* orthorhombic Pt3Rb2S4 (space group Fmmm, #69), temperature: 300 K: r2SCAN+rVV10 frequency below which heat is carried in 100 nm grains (50%) 68 cm-1, frequency below which heat is carried in 100 nm grains (90%) 159 cm-1
* Tm6UO12 (space group R-3), at 300 K: r2SCAN meta-GGA frequency below which heat is carried in 100 nm grains (50%) 59 cm-1, frequency below which heat is carried in 100 nm grains (90%) 229 cm-1
* monoclinic CaIr2O9Sr3 (space group P2_1/c, #14), temperature: 300 K: r2SCAN meta-GGA frequency below which heat is carried in 100 nm grains (50%) 54 cm-1, frequency below which heat is carried in 100 nm grains (90%) 124 cm-1
* S4Sc2Zn thiospinel, temperature: 600 K: r2SCAN meta-GGA frequency below which heat is carried in 100 nm grains (50%) 68 cm-1, frequency below which heat is carried in 100 nm grains (90%) 169 cm-1
* Ca2MnRhO6 (space group P21/m), at 300 K: r2SCAN+U frequency below which heat is carried in 100 nm grains (50%) 106 cm-1, frequency below which heat is carried in 100 nm grains (90%) 250 cm-1
* tetragonal CdMgS2 (space group P-4m2, #115), temperature: 300 K: r2SCAN meta-GGA frequency below which heat is carried in 100 nm grains (50%) 72 cm-1, frequency below which heat is carried in 100 nm grains (90%) 172 cm-1
* tetragonal Cu2MgSiTe4 (space group I-42m, #121), temperature: 300 K: r2SCAN+rVV10 frequency below which heat is carried in 100 nm grains (50%) 44 cm-1, frequency below which heat is carried in 100 nm grains (90%) 97 cm-1
* ZnCoGeO4 (space group P4122), at 300 K: r2SCAN+U frequency below which heat is carried in 100 nm grains (50%) 87 cm-1, frequency below which heat is carried in 100 nm grains (90%) 202 cm-1
* ZrP2Se6 (space group R3), at 300 K: r2SCAN+rVV10 frequency below which heat is carried in 100 nm grains (50%) 37 cm-1, frequency below which heat is carried in 100 nm grains (90%) 109 cm-1
* AlCr4Se8 (space group F-43m), at 300 K: r2SCAN meta-GGA frequency below which heat is carried in 100 nm grains (50%) 52 cm-1, frequency below which heat is carried in 100 nm grains (90%) 118 cm-1
* orthorhombic Dy2O5Ti (space group Pnma, #62), temperature: 600 K: r2SCAN meta-GGA frequency below which heat is carried in 100 nm grains (50%) 65 cm-1, frequency below which heat is carried in 100 nm grains (90%) 325 cm-1
* rhombohedral Bi2MgMnO6 (space group R3, #146), temperature: 300 K: r2SCAN+U frequency below which heat is carried in 100 nm grains (50%) 56 cm-1, frequency below which heat is carried in 100 nm grains (90%) 232 cm-1
* tetragonal CoF4Mg (space group I4_1md, #109), temperature: 300 K: r2SCAN+U frequency below which heat is carried in 100 nm grains (50%) 108 cm-1, frequency below which heat is carried in 100 nm grains (90%) 266 cm-1
* rhombohedral B2MnO6Zr (space group R-3, #148), temperature: 600 K: r2SCAN+U frequency below which heat is carried in 100 nm grains (50%) 104 cm-1, frequency below which heat is carried in 100 nm grains (90%) 336 cm-1
* monoclinic As2Be (space group C2/c, #15), temperature: 300 K: r2SCAN meta-GGA frequency below which heat is carried in 100 nm grains (50%) 97 cm-1, frequency below which heat is carried in 100 nm grains (90%) 194 cm-1
* rhombohedral CrKS2 (space group R-3m, #166), temperature: 300 K: r2SCAN meta-GGA frequency below which heat is carried in 100 nm grains (50%) 107 cm-1, frequency below which heat is carried in 100 nm grains (90%) 224 cm-1